Simulation summary

gallium mononitride (GaN), pair made of beryllium in an interstitial position and substitutional iron on the gallium site, charge +1, Cs symmetry, local vibrational mode: the highest of 7; DFT-r2SCAN; mode kinetic energy fraction on the defect Be 0.69; kinetic energy distribution (KED) fraction for the more strongly contributing of 2 N atoms located 1.64 Å from the defect Be 0.14; fraction of the mode's kinetic energy on an N atom 1.64 Å from the defect's Be (smaller fraction of 2 such atoms) 0.13; tilt of the defect Be atom's oscillation direction away from the c-axis 90 degrees